Relaxed structures from a DFT study of the reaction O-H* + BEt3 → O-BEt2* + C2H6 (first ligand exchange) on α-cristobalite SiO2(101) with 4.9 single silanols per nm²

They can include metastable forms, forms that only their symmetry keeps from distorting, and reference structures, such as a clean host or a free molecule. Many lattices were held, and may come from another functional. Learned potentials proposed many of the starting structures, and made any amorphous part.

A slab (1 B, 4 C, 25 H, 64 O and 32 Si atoms), relaxed in r2SCAN+rVV10 with the first 40 atoms held:
126
Lattice="12.8567 0 0 -2.0524 12.6918 0 0 0 25" pbc="T T F"
H 7.08 2.814 6
H 3.353 5.987 6
H -0.375 9.16 6
H 8.755 12.333 6
H 1.73 0.184 6.474
H 10.859 3.357 6.474
H 7.132 6.53 6.474
H 3.405 9.703 6.474
O 5.86 1.102 7.332
O 2.133 4.275 7.332
O 11.262 7.448 7.332
O 7.535 10.621 7.332
Si 6.589 2.542 7.355
Si 2.862 5.715 7.355
Si -0.866 8.888 7.355
Si 8.264 12.061 7.355
Si 2.254 0.295 7.843
O 9.267 0.518 7.774
Si 11.383 3.467 7.843
O 5.539 3.691 7.774
Si 7.656 6.64 7.843
O 1.812 6.864 7.774
Si 3.929 9.813 7.843
O 10.941 10.037 7.774
O 0 2.816 7.898
O 9.129 5.989 7.898
O 5.402 9.162 7.898
O 1.675 12.335 7.898
Si 5.232 0.017 8.345
O 2.383 1.84 8.29
Si 1.505 3.19 8.345
O 11.512 5.013 8.29
Si 10.634 6.363 8.345
O 7.785 8.186 8.29
Si 6.907 9.536 8.345
O 4.058 11.358 8.29
O 7.806 2.577 8.414
O 4.078 5.75 8.414
O 0.351 8.923 8.414
O 9.481 12.096 8.414
Si 10.775 11.238 8.849
Si 9.108 1.72 8.854
O 10.409 2.677 8.865
Si 5.379 4.893 8.854
O 6.682 5.848 8.866
Si 1.651 8.065 8.853
O 2.953 9.021 8.867
O -0.773 12.187 8.868
O 5.252 0.632 9.84
O 1.529 3.831 9.824
O 10.668 7.009 9.821
O 6.928 10.181 9.822
O 10.523 10.665 10.338
O 8.933 1.15 10.355
O 5.19 4.328 10.357
O 1.458 7.49 10.352
O 0.116 2.125 11.234
O 9.212 5.325 11.21
O 5.469 8.51 11.223
Si 4.607 0.394 11.3
Si 0.866 3.561 11.264
Si 9.99 6.746 11.255
Si 6.257 9.928 11.263
O 1.741 11.682 11.279
O 3.602 1.615 11.635
O -0.175 4.749 11.605
O 8.961 7.942 11.59
O 5.242 11.131 11.612
Si 9.408 1.36 11.892
Si 5.671 4.539 11.891
Si 1.924 7.687 11.891
Si 11.034 10.834 11.862
O -0.353 10.185 12.001
O 10.883 0.753 12.142
O 7.144 3.929 12.133
O 3.403 7.094 12.139
O 9.524 2.927 12.274
O 5.784 6.105 12.276
O 2.022 9.25 12.294
O -1.67 12.389 12.278
O 5.766 0.399 12.427
Si 12.437 1.097 12.379
O 2.029 3.602 12.388
Si 8.692 4.304 12.366
O 11.147 6.759 12.387
Si 4.948 7.483 12.371
O 7.422 9.933 12.386
Si 1.162 10.616 12.351
Si -0.396 5.884 12.742
Si 8.731 9.056 12.746
O 8.352 0.584 12.83
Si 3.356 2.755 12.76
O 4.624 3.755 12.844
O 0.881 6.875 12.826
O 10.01 10.046 12.838
Si 5.053 12.244 12.783
O -0.17 1.788 13.836
O 8.918 5.022 13.816
O 5.158 8.194 13.826
O 1.296 11.332 13.803
H 0.747 1.771 14.15
O 2.984 2.079 14.195
H 9.82 4.97 14.164
O -0.747 5.175 14.167
H 6.064 8.186 14.169
O 8.382 8.318 14.155
H 4.87 10.569 14.247
O 4.884 11.534 14.227
H -0.379 4.297 14.327
H 8.694 7.411 14.265
H 3.504 1.326 14.498
H 0.151 8.98 14.557
H 2.67 8.571 14.86
B 1.148 10.891 15.104
C 0.711 9.412 15.397
C 1.949 8.535 15.681
H 1.663 7.489 15.818
H 2.322 12.567 15.874
C 1.451 11.976 16.2
H 0.595 12.672 16.153
H 0.046 9.37 16.268
H 2.469 8.86 16.585
C 1.642 11.519 17.646
H 2.553 10.927 17.756
H 0.806 10.899 17.981
H 1.719 12.366 18.332

A slab (1 B, 4 C, 25 H, 64 O and 32 Si atoms), relaxed in r2SCAN+rVV10 with the first 40 atoms held:
126
Lattice="12.8567 0 0 -2.0524 12.6918 0 0 0 25" pbc="T T F"
H 7.08 2.814 6
H 3.353 5.987 6
H -0.375 9.16 6
H 8.755 12.333 6
H 1.73 0.184 6.474
H 10.859 3.357 6.474
H 7.132 6.53 6.474
H 3.405 9.703 6.474
O 5.86 1.102 7.332
O 2.133 4.275 7.332
O 11.262 7.448 7.332
O 7.535 10.621 7.332
Si 6.589 2.542 7.355
Si 2.862 5.715 7.355
Si -0.866 8.888 7.355
Si 8.264 12.061 7.355
Si 2.254 0.294 7.843
O 9.266 0.518 7.774
Si 11.383 3.467 7.843
O 5.539 3.691 7.774
Si 7.656 6.64 7.843
O 1.812 6.864 7.774
Si 3.929 9.813 7.843
O 10.942 10.037 7.774
O 0 2.816 7.898
O 9.129 5.989 7.898
O 5.402 9.162 7.898
O 1.675 12.335 7.898
Si 5.232 0.017 8.345
O 2.383 1.84 8.29
Si 1.505 3.19 8.345
O 11.512 5.013 8.29
Si 10.634 6.363 8.345
O 7.785 8.186 8.29
Si 6.907 9.536 8.345
O 4.058 11.358 8.29
O 7.806 2.577 8.414
O 4.078 5.75 8.414
O 0.351 8.923 8.414
O 9.48 12.096 8.414
Si 9.109 1.722 8.848
O 10.409 2.679 8.865
Si 5.378 4.89 8.852
O 6.679 5.848 8.866
Si 1.651 8.066 8.857
O 2.954 9.021 8.866
Si 10.777 11.238 8.853
O -0.773 12.19 8.867
O 5.26 0.633 9.837
O 1.528 3.829 9.825
O 10.67 7.015 9.817
O 6.9 10.171 9.83
O 8.938 1.154 10.348
O 5.189 4.29 10.341
O 10.548 10.672 10.349
O 1.456 7.507 10.362
O 0.084 2.152 11.24
O 9.162 5.372 11.197
Si 9.975 6.772 11.245
Si 4.582 0.394 11.279
Si 0.858 3.577 11.265
O 5.429 8.551 11.289
Si 6.238 9.954 11.284
O 1.723 11.68 11.257
O 3.57 1.616 11.589
O -0.17 4.778 11.594
O 8.967 7.988 11.567
O 5.263 11.193 11.634
Si 9.408 1.409 11.876
Si 5.658 4.52 11.875
Si 1.916 7.696 11.906
Si 11.04 10.861 11.881
O 7.134 3.92 12.137
O -0.347 10.229 12.067
O 10.862 0.772 12.163
O 9.547 2.98 12.224
O 5.77 6.094 12.205
O 3.384 7.082 12.154
O 2.024 9.257 12.321
O -1.684 12.422 12.28
O 5.72 0.409 12.429
Si 12.417 1.124 12.389
O 2.017 3.601 12.395
Si 8.676 4.333 12.35
O 11.122 6.764 12.386
Si 4.932 7.463 12.393
O 7.417 9.955 12.393
Si 1.182 10.634 12.378
Si 3.341 2.735 12.741
Si -0.412 5.9 12.741
Si 8.73 9.08 12.74
O 8.319 0.688 12.82
O 4.609 3.738 12.829
O 0.855 6.899 12.837
O 9.999 10.08 12.846
Si 5.045 12.323 12.777
O -0.196 1.817 13.846
O 8.911 5.035 13.806
O 1.336 11.351 13.834
O 5.152 8.054 13.888
H 9.82 4.991 14.14
O 8.382 8.322 14.139
H 0.716 1.782 14.172
O 3 1.997 14.154
O -0.773 5.171 14.154
H 8.699 7.415 14.243
H 6.069 8.139 14.183
O 4.852 11.626 14.221
H 3.357 1.109 14.279
H -0.406 4.292 14.306
H 2.009 10.993 14.427
H 7.623 11.569 14.395
H 3.298 9.564 15.213
B 5.638 11.225 15.282
C 7.14 11.682 15.375
H 9.171 0.083 15.52
C 3.462 10.055 16.178
H 2.882 10.985 16.215
H 8.075 9.954 16.315
H 5.509 9.399 16.441
C 4.946 10.342 16.378
C 7.996 11.034 16.464
H 9.012 11.437 16.468
H 3.054 9.397 16.95
H 5.123 10.806 17.36
H 7.574 11.199 17.459

A slab (1 B, 4 C, 25 H, 64 O and 32 Si atoms), relaxed in r2SCAN+rVV10 with the first 40 atoms held:
126
Lattice="12.8567 0 0 -2.0524 12.6918 0 0 0 25" pbc="T T F"
H 7.08 2.814 6
H 3.353 5.987 6
H -0.375 9.16 6
H 8.755 12.333 6
H 1.73 0.184 6.474
H 10.859 3.357 6.474
H 7.132 6.53 6.474
H 3.405 9.703 6.474
O 5.86 1.102 7.332
O 2.133 4.275 7.332
O 11.262 7.448 7.332
O 7.535 10.621 7.332
Si 6.589 2.542 7.355
Si 2.862 5.715 7.355
Si -0.866 8.888 7.355
Si 8.264 12.061 7.355
Si 2.254 0.295 7.843
O 9.267 0.518 7.774
Si 11.383 3.467 7.843
O 5.539 3.691 7.774
Si 7.656 6.64 7.843
O 1.812 6.864 7.774
Si 3.929 9.813 7.843
O 10.941 10.037 7.774
O 0 2.816 7.898
O 9.129 5.989 7.898
O 5.402 9.162 7.898
O 1.675 12.335 7.898
Si 5.232 0.017 8.345
O 2.383 1.84 8.29
Si 1.505 3.19 8.345
O 11.512 5.013 8.29
Si 10.634 6.363 8.345
O 7.785 8.186 8.29
Si 6.907 9.536 8.345
O 4.058 11.358 8.29
O 7.806 2.577 8.414
O 4.078 5.75 8.414
O 0.351 8.923 8.414
O 9.481 12.096 8.414
Si 10.775 11.238 8.847
Si 9.109 1.72 8.854
O 10.409 2.678 8.864
Si 5.379 4.893 8.854
O 6.682 5.848 8.865
Si 1.65 8.065 8.853
O 2.953 9.021 8.867
O -0.772 12.186 8.869
O 5.237 0.619 9.849
O 1.529 3.837 9.82
O 10.675 7.013 9.818
O 6.937 10.177 9.823
O 1.452 7.486 10.349
O 10.512 10.663 10.331
O 8.942 1.152 10.356
O 5.196 4.328 10.359
O 0.15 2.107 11.232
O 9.232 5.319 11.203
O 5.478 8.509 11.226
Si 4.622 0.385 11.326
Si 0.879 3.554 11.264
Si 10.004 6.742 11.253
Si 6.272 9.924 11.266
O 1.765 11.67 11.338
O -0.177 4.726 11.618
O 8.969 7.931 11.594
O 5.262 11.133 11.608
O 3.619 1.604 11.681
Si 11.045 10.82 11.847
Si 9.433 1.361 11.888
Si 5.69 4.541 11.889
Si 1.934 7.665 11.885
O -0.344 10.16 11.956
O 10.908 0.75 12.13
O 7.163 3.928 12.123
O 3.415 7.068 12.104
O 9.548 2.927 12.273
O 5.806 6.106 12.275
O 2.03 9.222 12.31
O -1.65 12.37 12.276
O 5.8 0.396 12.434
Si 12.464 1.083 12.376
O 2.05 3.611 12.376
Si 8.711 4.302 12.361
O 11.164 6.758 12.381
Si 4.952 7.474 12.364
O 7.436 9.921 12.389
Si 1.16 10.58 12.369
Si -0.388 5.872 12.746
Si 8.745 9.046 12.749
O 8.384 0.585 12.833
Si 3.371 2.771 12.779
O 4.649 3.759 12.85
O 0.902 6.844 12.826
O 10.026 10.035 12.832
Si 5.09 12.243 12.784
O -0.146 1.771 13.834
O 8.933 5.024 13.809
O 5.122 8.181 13.825
O 1.239 11.234 13.851
H 0.773 1.771 14.145
O 2.972 2.154 14.231
H 9.835 4.972 14.159
O -0.753 5.18 14.176
H 6.022 8.198 14.181
O 8.416 8.313 14.164
H 4.796 10.58 14.24
O 4.966 11.529 14.229
H 8.702 7.395 14.259
H -0.372 4.312 14.356
H -0.819 9.473 14.515
H 3.576 1.543 14.671
H 0.676 8.716 14.936
B 0.759 10.876 15.096
H 4.703 0.198 15.165
C -0.012 9.515 15.261
H 0.173 12.648 16.112
C 1 11.926 16.24
C 2.342 12.663 16.193
C -0.573 9.186 16.644
H 3.148 12.037 16.584
H -1.087 8.222 16.65
H 4.389 0.894 16.781
H -1.292 9.942 16.97
H 0.833 11.499 17.233
H 0.219 9.141 17.397
